Relaxed structures from a DFT study of interstitial F near the interface of amorphous Al2O3 on amorphous InGaZn4O7

They can include metastable forms and reference structures, such as a clean host or a free molecule. Learned potentials proposed many of the starting structures, and made any amorphous part.

A periodic cell (Al104FGa22In22O310Zn88, net moment 1 μB), relaxed in HSE06:
547
Lattice="11 11 0 -11 11 0 0 0 25.5228" pbc="T T T"
Zn 3.574 4.392 0.036
Al 3.606 12.336 0.036
Al -7.384 12.353 0.025
Zn 3.561 15.386 0.04
Zn 0.556 1.343 0.197
O -2.435 7.761 0.165
Zn 0.55 12.342 0.185
O -5.478 14.894 0.16
O 5.509 14.873 0.168
O -2.445 18.764 0.16
Zn 2.243 6.968 0.348
Al -0.319 15.59 0.327
Al -0.3 4.593 0.357
Zn -0.481 7.906 0.442
Zn -5.917 8.642 0.364
Zn 5.083 8.628 0.361
Zn 2.232 17.976 0.36
Zn -0.489 18.913 0.421
Ga -4.358 11.499 0.489
Ga 6.631 11.494 0.501
O -3.994 9.731 0.556
O 6.995 9.727 0.565
In -3.43 5.828 0.667
In -3.432 16.827 0.657
O -7.805 8.846 0.765
O 3.191 8.83 0.76
O 2.997 5.613 1.421
O -4.995 7.21 1.41
O 6.007 7.2 1.413
Zn -2.381 13.291 1.409
Zn 8.614 13.288 1.418
O 2.994 16.615 1.419
O 3.952 12.85 1.692
O -7.041 12.863 1.684
O -0.569 1.557 1.833
O -0.566 12.552 1.827
O -3.23 3.972 2.063
O -0.125 4.49 2.136
O 0.864 7.602 2.097
In -3.252 8.455 2.099
In 7.746 8.452 2.1
O -4.131 12.36 2.094
O 6.863 12.356 2.105
O -3.225 14.977 2.056
O -0.13 15.479 2.109
O 0.869 18.603 2.09
In -5.277 14.197 2.258
In 5.717 14.191 2.261
Zn 4.462 6.522 2.378
Zn 4.461 17.524 2.372
O -2.365 6.58 2.542
O -2.345 17.586 2.541
Zn 1.375 5.711 2.581
Zn -8.634 8.903 2.608
Zn 2.367 8.902 2.607
Zn 1.363 16.702 2.57
Zn -0.269 10.897 2.806
Zn 10.723 10.895 2.798
O -1.461 9.36 2.937
O -1.463 20.359 2.937
O -9.317 10.688 3.031
O 1.684 10.681 3.038
Ga -7.942 11.963 3.041
Ga 3.055 11.956 3.055
Zn 0.338 2.792 3.161
Zn 0.337 13.795 3.153
O 4.872 4.873 3.304
O 4.873 15.875 3.3
Zn -0.504 7.704 3.549
Zn -0.508 18.698 3.536
In -2.059 4.822 3.634
O -7.205 7.915 3.615
O 3.794 7.914 3.618
O -4.043 9.584 3.622
O 6.957 9.576 3.627
In -2.057 15.825 3.631
O 2.185 2.451 3.791
O -6.595 11.018 3.835
O 4.403 11.012 3.849
Zn -4.688 11.646 3.848
O 2.18 13.448 3.796
Zn 6.305 11.64 3.856
O 1.969 5.464 4.449
Zn -5.71 8.94 4.432
Zn 5.291 8.937 4.439
O -5.443 13.543 4.355
O 5.541 13.543 4.36
O 1.962 16.461 4.443
In 3.444 3.857 4.639
Ga -2.362 10.005 4.582
Ga 8.638 10.003 4.584
In 3.445 14.857 4.629
O -0.79 3.389 4.691
O -0.785 14.399 4.683
Zn -5.242 5.712 4.828
O -0.728 11.153 4.788
O 10.272 11.152 4.782
Zn -5.237 16.709 4.829
O 0.92 8.37 4.875
O 0.922 19.375 4.863
O -1.034 6.294 5.008
O -1.033 17.302 5.017
Zn 2.61 7.318 5.083
Zn 2.61 18.313 5.075
Zn -9.993 10.316 5.213
Zn 0.995 10.309 5.246
O -3.418 5.014 5.278
O 7.671 11.417 5.349
O -3.413 16.015 5.277
O -3.328 11.417 5.352
O -4.656 7.365 5.55
O 6.345 7.361 5.557
In 0.392 4.825 5.731
O -2.073 8.613 5.749
Zn -6.74 11.47 5.721
Zn 4.259 11.459 5.737
In 0.391 15.83 5.737
O -2.075 19.62 5.764
Ga -2.881 6.857 5.894
Zn -1.578 12.533 5.943
Zn 9.421 12.539 5.931
Ga -2.879 17.859 5.903
O -6.349 15.633 6.085
O 4.642 15.637 6.08
O -5.913 9.74 6.19
O 5.102 9.737 6.199
O -8.591 11.222 6.204
O 2.409 11.221 6.219
In -4.545 14.215 6.182
In 6.446 14.214 6.181
In -0.27 7.921 6.603
In -0.262 18.93 6.594
O 1.816 3.579 6.666
O 1.804 14.587 6.686
O 3.243 18.729 6.848
O 3.245 7.733 6.855
Zn -4.37 10.803 6.908
Zn 6.639 10.807 6.916
Zn 1.521 1.658 7.037
O -5.625 12.457 7.011
O 5.372 12.454 7.026
Zn 1.525 12.664 7.041
O 8.186 13.448 7.14
O -2.804 13.455 7.147
Zn -5.676 8.131 7.225
Zn 5.318 8.129 7.231
O 0.569 6.151 7.414
Zn -8.228 9.589 7.449
O 0.562 17.158 7.424
O 0.721 9.479 7.466
Zn 2.757 9.584 7.475
O 0.737 20.467 7.479
O -0.296 1.463 7.597
O -0.293 12.47 7.606
O -2.249 6.913 7.711
O -2.26 17.915 7.724
Zn 4.702 5.122 7.97
Zn 4.689 16.116 7.966
Zn 2.329 6.785 8.244
O 6.258 15.039 8.188
O -4.726 15.051 8.188
Zn 2.328 17.79 8.24
O -4.233 9.644 8.444
Zn -1.295 2.852 8.545
Ga 1.985 3.833 8.521
O -5.395 6.755 8.526
O 5.616 6.763 8.539
O 6.776 9.671 8.467
Ga 1.978 14.834 8.54
Zn -6.748 12.185 8.575
Zn 4.237 12.172 8.584
Zn -1.28 13.861 8.558
Zn 0.046 10.829 8.663
Zn 0.044 21.825 8.654
Zn -3.684 5.621 8.83
Zn -3.981 13.381 8.81
Zn 6.994 13.36 8.801
Zn -3.671 16.635 8.837
O -7.153 10.302 8.92
O 3.826 10.298 8.939
O -8.428 13.119 8.89
O 2.561 13.118 8.905
Zn -0.734 5.705 8.956
Zn -0.73 16.722 8.976
O 3.131 5.12 9.107
In -2.668 8.51 9.125
In 8.335 8.523 9.133
O 3.125 16.124 9.116
O -2.202 4.464 9.339
O 0.411 4.001 9.415
O -2.192 15.471 9.351
O 0.415 15.014 9.452
O -1.496 10.12 9.689
O 9.518 10.122 9.713
O 2.359 7.745 9.857
O -5.295 12.412 9.922
O 5.685 12.404 9.938
O 2.375 18.732 9.867
Zn -5.285 10.244 10.088
Zn 5.712 10.25 10.113
O -2.414 13.046 10.09
O 8.564 13.038 10.071
O -0.522 7.102 10.266
O -9.809 10.959 10.254
O 1.165 10.957 10.276
O -0.526 18.127 10.286
O -3.456 7.079 10.389
Zn -5.465 7.273 10.389
Zn 5.547 7.285 10.401
O -3.442 18.102 10.415
In -8.135 9.611 10.689
In 2.845 9.606 10.718
Ga -2.421 11.365 10.814
Ga 8.582 11.376 10.835
In -8.834 12.688 10.972
In 2.143 12.684 10.986
Ga -2.57 3.666 11.108
Ga 1.106 7.263 11.084
Ga -2.548 14.683 11.122
Ga 1.111 18.264 11.08
Zn 3.506 5.099 11.219
O -6.221 8.842 11.235
O 4.774 8.847 11.243
Zn 3.482 16.107 11.223
Zn 0.43 4.394 11.379
Zn -0.22 9.923 11.426
O -3.827 10.413 11.378
O 7.188 10.406 11.396
Ga -5.567 13.469 11.392
Ga 5.401 13.472 11.394
O -4.366 14.89 11.365
O 6.609 14.887 11.353
Zn 0.424 15.397 11.421
Zn -0.193 20.978 11.417
O -7.268 14.176 11.486
O 3.702 14.185 11.497
Zn -2.005 6.925 11.696
Zn -2 17.973 11.737
O -1.383 4.91 11.84
O -7.495 11.315 11.812
O 3.491 11.321 11.823
O -6.048 6.145 11.942
O 4.974 6.144 11.945
O -1.383 15.946 11.86
O 1.749 5.755 12.031
O 1.204 8.794 12.077
O 1.729 16.774 12.074
O 1.221 19.813 12.058
O 0.76 2.654 12.151
O -1.212 11.398 12.182
O 9.821 11.442 12.169
O 0.732 13.642 12.174
O -1.599 8.648 12.562
O -1.569 19.662 12.673
Zn -4.532 5.285 12.768
Zn -4.504 16.3 12.785
O -2.55 2.605 12.875
O -2.503 13.649 12.908
Zn -6.242 7.861 12.975
Zn 4.765 7.861 12.981
Zn -3.219 9.611 13.026
Ga -0.795 1.992 13.134
Zn 7.773 9.609 13.05
O -5.342 12.633 13.131
Ga -0.8 12.934 13.12
O 5.613 12.665 13.153
Al -6.858 11.54 13.409
Al 4.104 11.549 13.429
O -3.002 6.207 13.585
O -2.98 17.253 13.622
Zn 0.047 19.579 13.713
Zn -1.303 5.286 13.795
Zn -0.109 8.55 13.789
Zn -1.314 16.3 13.815
O 3.046 7.542 13.871
O 3.049 18.55 13.903
Al 2.061 6.072 13.992
Al 2.052 17.088 14.037
Zn 1.598 2.677 14.129
O -4.649 8.331 14.116
O 6.364 8.357 14.107
Ga -3.856 13.417 14.124
Ga 7.126 13.423 14.121
Zn -6.66 14.256 14.076
Zn 4.327 14.254 14.082
O 2.754 4.426 14.218
O 0.284 6.617 14.197
Zn 1.547 13.706 14.184
O -6.751 10 14.337
O 4.231 10.007 14.341
O -7.782 12.664 14.282
O 3.169 12.683 14.283
O -4.785 15.066 14.342
O 2.775 15.461 14.265
O 0.285 17.679 14.283
O 0.227 1.234 14.412
O -0.49 3.675 14.35
O -0.394 14.789 14.415
O 6.222 15.087 14.37
O 0.149 12.268 14.481
O -3.754 10.649 14.623
O 7.219 10.677 14.628
O 1.225 9.642 14.806
Al -3.364 7.343 14.905
Al 2.844 8.935 14.922
O 1.261 20.634 14.861
Al -8.118 8.941 14.96
Al -3.42 18.336 14.978
Al -5.189 9.791 15.246
Al 5.795 9.783 15.259
O -1.827 7.989 15.463
Al -10.619 11.008 15.57
Al 0.357 10.988 15.59
O -3.183 12.89 15.778
O 7.796 12.926 15.794
O -1.966 18.858 15.853
O 4.372 5.689 16.004
O 1.893 6.017 15.983
Al 0.26 6.678 16.022
O 9.719 10.451 15.977
Al -2.842 11.18 16.011
Al 8.129 11.212 16.007
O 1.917 17.052 16.049
Al -0.246 3.738 16.065
Al 2.987 4.436 16.132
O -1.273 10.419 16.055
Al -0.212 14.797 16.132
Al -5.08 15.787 16.053
Al 5.964 15.797 16.075
O 4.438 16.717 16.052
Al 0.262 17.718 16.099
O 1.497 3.264 16.237
O 4.602 14.248 16.162
O -6.401 14.252 16.15
Al 3.031 15.421 16.158
O -4.18 17.391 16.226
O -4.001 6.457 16.321
O 1.525 14.284 16.277
O -0.877 5.387 16.46
O -7.801 8.44 16.613
O 3.199 8.433 16.568
O -5.679 11.189 16.554
O 5.335 11.177 16.564
O -0.848 16.449 16.623
O -4.643 8.945 16.707
O 6.363 8.916 16.704
O -3.568 4.231 17.03
O 0.384 8.193 16.974
Al -1.288 8.84 16.958
O -3.577 15.174 16.972
Al -1.264 19.983 16.973
O 0.971 11.549 17.053
O -10.078 11.552 17.069
Al -6.16 12.805 17.113
Al 4.844 12.788 17.121
O 0.343 19.216 17.081
O -1.136 2.88 17.25
O -1.136 13.9 17.255
Al 3.501 6.497 17.378
Al 3.446 17.492 17.384
Al 1.622 2.022 17.525
Al -2.409 5.524 17.508
Al 1.636 13.017 17.538
Al -3.031 13.547 17.526
Al 7.974 13.594 17.539
Al -2.426 16.381 17.549
O -3.289 11.049 17.746
O 7.733 11.031 17.746
F -1.818 7.244 17.821
Al -4.718 7.533 17.774
Al 6.418 7.464 17.785
Al 1.927 8.656 17.79
Al 1.931 19.683 17.848
O 3.077 4.727 17.919
O -7.714 12.555 17.944
O 3.091 15.723 17.943
Al -4.931 10.303 17.986
Al 6.081 10.251 17.981
O 3.298 12.543 17.963
O -4.833 13.366 18.205
O 6.166 13.372 18.206
O 5.012 6.575 18.425
O -6.034 6.571 18.456
O 2.407 7.2 18.605
O -3.221 17.606 18.563
O 2.398 18.209 18.632
O -1.464 9.521 18.652
O -1.516 20.456 18.671
O -3.625 6.428 18.825
O 2.194 10.011 18.846
O 1.096 2.962 18.919
O -8.774 10.058 18.86
O 1.097 13.955 18.931
Al -0.793 3.115 19.086
O -1.823 4.65 19.074
O -5.057 8.843 19.068
O 5.982 8.828 19.08
O -2.204 12.921 19.09
O 8.783 12.945 19.101
Al -0.799 14.092 19.107
O -1.824 15.595 19.107
Al -2.048 11.16 19.229
Al 8.933 11.171 19.24
Al 3.309 11.319 19.248
O 5.078 11.135 19.324
O -5.914 11.165 19.338
Al -7.675 11.378 19.266
Al 2.519 4.199 19.474
Al 2.503 15.189 19.491
Al -5.264 14.108 19.725
Al 5.695 14.066 19.732
Al -1.059 8.487 20.004
O -4.553 15.704 20.048
O -4.584 4.646 20.134
O 1.131 5.291 20.071
Al -5.82 5.938 20.103
Al 5.184 5.94 20.061
O 0.671 8.369 20.15
O -7.062 14.11 20.099
O 3.918 14.103 20.123
O 1.135 16.302 20.074
Al -2.825 16.642 20.148
Al -1.003 19.528 20.064
O 0.724 19.433 20.156
Al -2.848 5.484 20.27
Al 2.01 6.965 20.315
O -0.324 11.272 20.286
O 10.663 11.274 20.262
Al 2.015 17.969 20.341
O -1.915 7.051 20.404
Al 1.146 10.119 20.419
Al -9.828 10.168 20.429
O -3.244 10.822 20.549
O -1.677 18.02 20.462
O 3.567 5.577 20.622
Al 5.03 8.64 20.561
Al -5.976 8.652 20.581
O 7.75 10.826 20.557
O 3.563 16.576 20.652
O -8.569 11.45 20.798
O 2.433 11.395 20.785
O -0.477 3.05 20.93
Al 6.091 11.334 20.862
Al -4.889 11.365 20.88
O -0.47 14.045 20.947
O -7.699 8.335 20.985
O 3.297 8.332 20.962
O -5.174 7.168 21.212
O 5.846 7.159 21.181
O -5.106 13.087 21.156
O 5.878 13.052 21.159
Al 0.599 4.345 21.427
Al 0.566 15.375 21.428
O -1.497 9.166 21.621
O -1.484 20.205 21.646
Al -0.269 1.446 21.663
O -5.712 9.999 21.655
O 5.287 9.978 21.659
Al -0.257 12.444 21.668
Al -6.768 13.648 21.848
Al 4.233 13.627 21.863
O 2.214 3.751 22.043
O -2.632 16.563 22.018
O -2.554 5.51 22.058
O 1.835 6.626 22.126
O 2.177 14.761 22.052
O 1.824 17.64 22.142
Al -2.006 7.314 22.169
Al -2.579 10.498 22.207
Al 8.4 10.497 22.224
Al -1.978 18.31 22.185
O 0.947 10.041 22.354
O -10.066 10.1 22.364
Al 3.29 5.341 22.498
O -1.765 12.137 22.525
O 9.224 12.143 22.522
Al 3.271 16.332 22.518
Al -8.667 11.341 22.588
Al 2.336 11.303 22.57
Al 2.967 8.066 22.732
Al -8.033 8.067 22.752
O 3.939 12.14 22.776
O -7.052 12.158 22.774
O -6.285 15.092 22.815
O 4.705 15.073 22.831
O 1.047 1.643 22.931
O 1.063 12.607 22.93
O -0.173 4.763 22.986
O -3.384 7.904 23.025
O 7.625 7.948 22.997
O -4.165 11.33 22.974
O 6.828 11.32 22.992
O -0.225 15.83 22.96
O 4.209 6.834 23.149
Al -5.05 7.218 23.103
Al 5.971 7.222 23.071
O -6.807 6.822 23.179
O -0.571 7.462 23.224
Al -2.054 15.599 23.336
O -0.571 18.506 23.268
Al -2.002 4.55 23.385
Al -0.386 9.279 23.351
Al -5.945 10.571 23.378
Al 5.056 10.559 23.382
O -3.445 14.389 23.395
O 7.563 14.38 23.415
Al -0.393 20.321 23.368
O 3.25 9.838 23.478
O -7.753 9.85 23.478
Al -3.107 12.667 23.536
Al 0.825 6.352 23.646
Al 7.888 12.654 23.553
Al 0.807 17.363 23.652
Al 1.632 3.287 23.776
Al 1.637 14.261 23.772
O -2.037 9.931 23.865
O 8.956 9.957 23.89
Al -4.958 15.226 23.995
Al 6.038 15.21 24.01
O 2.285 5.099 24.083
O -5.258 8.873 24.08
O 5.748 8.867 24.083
O 2.266 16.088 24.091
O -4.477 5.872 24.221
O 1.929 7.861 24.201
O -4.464 16.887 24.204
O 1.925 18.874 24.215
Al -3.301 8.886 24.544
Al 7.691 8.895 24.544
O -7.992 13.744 24.757
O 2.998 13.73 24.771
Al -8.888 9.576 24.995
Al 2.108 9.562 24.989
O 0.4 3.172 25.123
O 0.288 9.516 25.063
O -5.955 11.415 25.072
O 5.037 11.406 25.078
O 0.374 14.164 25.085
O -1.931 15.751 25.117
O 0.291 20.546 25.078
O -1.914 4.735 25.151
O -2.987 12.473 25.258
O 8.005 12.468 25.273
O 0.344 6.157 25.415
O 0.335 17.159 25.418
O -8.829 11.327 25.483
O 2.16 11.309 25.494
